DFT results

With optB88-vdW on rev-vdW-DF2 geometries, we obtain for an ordered monolayer of the carboxylic acid C19H38O2 (R-COOH → RCOO* + ½ H2, R = octadecyl) on bare Co(0001) (5.44 molecules per nm², 2 per cell) (remark: not checked against measurements; uncertain by about 0.2 μB) a change in the ferromagnetic slab's spin moment on coating of -0.1 μB per molecule.